Computed values

RPBE//rev-vdW-DF2 run on the reaction Rh(CH2CHCHCH2)(Cp)* → Rh(CH2CHCHCH2)* + (Cp)* on Rh(211) precovered with 11.2 H per nm², 1.78 nm² cell finished: activation energy from the adsorbed reactant = 0.26 eV, apparent activation energy relative to the gas-phase reactant = 0.22 eV